optB86b-vdW predicts that Ag₂TaNbO₆ (R3) (under biaxial strain of +4.5% in the (0001) plane, other dimensions fixed) (remark: doubtful) has a hole effective mass (harmonic mean over directions) of 2.939 mₑ.

PBEsol gives GaAlN₂ (P3m1) a hole effective mass (harmonic mean over directions) of 0.661 mₑ.